## rhombohedral Ag$_{2}$MgSr (#166)
r²SCAN results
nearest-neighbour Mg–Ag distance: 2.80 Å
nearest-neighbour Sr–Ag distance: 3.21 Å

## monoclinic AgBr$_{4}$I (#15)
r2SCAN+rVV10 results
E$_{form}$: -0.2 eV/atom

## monoclinic MoO$_{9}$S$_{3}$ (#9)
r2SCAN+U results
nearest-neighbour S–O distance: 1.42 Å
nearest-neighbour Mo–O distance: 1.96 Å

## hexagonal FeHf$_{2}$V$_{3}$ (#194)
r²SCAN results
N(E$_{F}$): 0.78 per eV per atom